Computed values

* rutile SnO2, gallium–aluminum complex (Ga_Sn–Al_Sn), charge -1, spin 1/2, about Cs symmetry, nucleus: Sn with 6 O at 2.04 to 2.11 Å, 3.6 Å from the atom with the most spin: r2SCAN on HSE06 geometries (remark: the isotropic part lacks core polarization) isotropic ¹¹⁹Sn hyperfine coupling a 25.2 MHz, axial ¹¹⁹Sn hyperfine coupling b (A∥ = a + 2b) -0.47 MHz